Calculated properties

Q: What does DFT-r2SCAN give for vacancy-mediated migration of antimony in W (tungsten) [Pm$\bar{3}$n] (substitutional on the W site, paired with V_W)?
A: The Q$_{B}$(Sb, TS) from Bader charge analysis is -0.56 e, the magnetic moment of Sb at the transition state is 0 μ_B, the transition-state relaxation volume is -2.8 Å³ and the minimum Sb-W distance at the transition state is 2.77 angstrom.

Task: estimate the r2SCAN on HSE06 geometries result for a pair made of lithium replacing gallium and iron replacing gallium in beta-gallium(III) oxide (charge -1, spin 2, on the Ga site with 4 O at a mean 1.84 Å and the Ga site with 6 O at a mean 2.00 Å, about C1 symmetry, nucleus: O with 3 Ga at 1.88 to 2.09 Å and 1 Fe at 2.01 Å, 2.01 Å from the atom with the most spin) (remark: in a test radical the isotropic part was over 25% off the all-electron value).
Answer: ¹⁷O Fermi contact term -10.7 MHz and anisotropic ¹⁷O hyperfine coupling constant b (A∥ = a + 2b) -2.22 MHz

Q: What does r2SCAN ΔSCF on r2SCAN+rVV10 geometries give for a C atom (in C6H15O6Si; bonded to 2 H, O and C; one of 2 alike) of the adsorbed product of the step O-Si(OEt)3* + O3 → O-Si(OEt)2(OCHMe-OOOH)* (earlier: Si(OEt)4 binds at O-H and loses OEt as EtOH) on α-cristobalite SiO$_{2}$(101) with 4.9 Q³ silanols/nm² (areal coverage of 0.61 per square nanometer) (remark: its lab check passed, but had no case like this; the product may have lower forms)?
A: The binding energy E$_{b}$ of the carbon 1s level with respect to the vacuum level of the surface without adsorbates (calibrated to one measured line) is 292.37 eV.

Task: estimate the DFT-HSE06 result for a pair made of fluorine replacing nitrogen and arsenic replacing nitrogen in GaN (gallium nitride) (total spin moment of 1 μB in the +1 charge state and 0 μB in the 0 charge state) (remark: one charge is never the lowest (negative U); such values missed their lab check).
Answer: FWHM at 0 K of the luminescence from hole capture by a centre of charge 0 0.43 eV

Q: What does DFT-r2SCAN give for an O atom (bonded to 1 In, 1 Ga and 1 Zn; 3.18 Å from the defect) at an O vacancy holding one H (charge -1; as H on metal; the missing O was bonded to 1 In, 1 Ga and 2 Zn; nearest metals Ga at 2.0 Å, Zn at 2.1 Å, Zn at 2.1 Å, In at 2.5 Å and Ga at 3.3 Å) in amorphous In-Ga-Zn oxide (In:Ga:Zn = 3:1:2) (remark: not checked against measurements; a learned potential made the glass; it may ionize in a larger cell; metals trap two of the electrons, and in HSE06 such forms are almost never as stable as charge +1; without the cell's charged background, about 0.2 eV higher per unit of positive charge; with the core hole its sign may differ)?
A: The initial-state chemical shift of the O 1s binding energy from its mean in the defect-free film is -0.22 eV and the O 1s BE shift (initial state only, same atom, defective minus pristine) is -0.06 eV.

Q: What does rev-vdW-DF2 give for atomic N adsorbed on Sc/Si-terminated ScSi(010) (axes c < a < b) (remark: a site beneath the surface is lower)?
A: The ΔΦ upon adsorption (1 adsorbate per 1.16 nm²) is 0.18 eV.

Q: What does DFT-r2SCAN give for an O vacancy with 2 N in place of 2 O beside it near the interface of amorphous SiO2 on amorphous InGaZnO4 (model 2) (1.3 Å into the amorphous InGaZnO4 from interface 2) (remark: one site in one model; shallow levels aren't counted; the defect moves or rebonds away from this site; includes a wider rearrangement of the stack; a more oxidized form may be more stable)?
A: The stable charge state at the VBM of amorphous InGaZnO$_{4}$ is 6 e.

Q: What does r2SCAN on PBEsol geometries give for Ta randomly substituted for Sc in Al$_{3}$Sc (scandium trialuminide) [Pm$\bar{3}$m] (5.8 defects per 100 lattice sites, i.e. 23% of the Sc sublattice)?
A: The g(E$_{F}$), electronic density of states per atom at the Fermi level is 0.32 states/(eV atom).